DFT results

Within r2SCAN on r2SCAN+rVV10 geometries, a freestanding (-111)-oriented monoclinic ZrO2 (P21/c) thin film with a thickness of 6 cation layers (unpassivated, 1 Sn on Zr sites per 44 Å² surface cell, dopants in the top cation layer) (remark: the same calculation in r2SCAN+rVV10 missed its lab check) is found to have a segregation energy from the film's middle (negative if favorable) of -0.316 eV per Sn.